First-principles data

r2SCAN gives WMo [Cmmm] a net magnetization of 0.00 μB per atom.
r²SCAN+rVV10 predicts that Cs2KSb [F-43m] has a net magnetization of 0.00 μB per atom.
vdW-DF3-opt2 gives trigonal Pt4TeSe4 [P-3m1, trigonal] a net magnetization of 0.00 μB per atom.
r²SCAN+rVV10 gives trigonal TlGeAs [P-3m1, trigonal] a net magnetization of 0.00 μB per atom.
r²SCAN+rVV10 predicts that orthorhombic W5Mo [Cmmm, orthorhombic] has a net magnetization of 0.00 μB per atom.
r2SCAN gives α-P3N5 [C2/c, monoclinic] a net magnetization of 0.00 μB per atom.
PBEsol gives tetragonal Cs2Rb4O [I41/acd, tetragonal] a net magnetization of 0.00 μB per atom.
rev-vdW-DF2 gives rhombohedral Ge2SbTe4 [R-3m, rhombohedral] a net magnetization of 0.00 μB per atom.
r2SCAN predicts that hexagonal Ba3Zn2Ge4 [P-62m, hexagonal] has a net magnetization of 0.00 μB per atom.
r2SCAN predicts that orthorhombic RhSbO4 [Cmmm, orthorhombic] has a net magnetization of 0.00 μB per atom.
r²SCAN+rVV10 predicts that tetragonal Hg2ZnAu2Te4 [I-42m, tetragonal] has a net magnetization of 0.00 μB per atom.
r2SCAN gives BiIn2GaO5 [P-6m2] a net magnetization of 0.00 μB per atom.